Compound & System & Theory & Remark & Minimum Si–H bond length [Å] & Si-H bond length (max) [Å] & Perpendicular height above the outermost heavy atom of the adsorbate-free substrate [Å] \\
\hline
dimerized Si(100) (2×1) with a monolayer of F, one on each dimer atom & Si atom (in SiH4, which has no bond to the surface; bonded to 4 H) of reacted Si2H6 (split into H4Si (with no bond to the surface) and FH2Si (with F from the slab, on Si)), areal coverage of 0.85 per square nanometer & r²SCAN+rVV10 & other products may be lower & 1.48 & 1.49 & 2.2 \\